Calculated properties

compound; symmetry; theory; result
Sr8SbP4; C2/m, no. 12; r2SCAN+rVV10; "resistivity times mean free path along worst axis 276 ×10⁻¹⁶ Ω m²; spin polarisation of current 8 %"
Ta4W3Ir; Pmmm; r2SCAN meta-GGA; resistivity times mean free path along worst axis 12.5 ×10⁻¹⁶ Ω m²
Rh3Y4Si; Pmm2, no. 25; r2SCAN meta-GGA; resistivity times mean free path along worst axis 81.1 ×10⁻¹⁶ Ω m²
GaPt4La2Sb3; P-4m2, no. 115; r2SCAN meta-GGA; resistivity times mean free path along worst axis 28.9 ×10⁻¹⁶ Ω m²